Si(100)-(2×1) surface with every dimer terminated by one H per atom, loaded with 1.7 HF/nm², 1.18 nm^2 surface supercell; r2SCAN+rVV10 (remark: a rebuilt layer, which a real surface needn't reach; from a provisional projection); mean H-Si ICOHP (added H bonded to 1 Si): -6.00 eV; mean H-Si bond order ICOBI (added H bonded to 1 Si): 0.94